Calculated properties

At the HSE level, a free-standing 2D crystal of scandium tribromide shows an IP of 8.12 eV.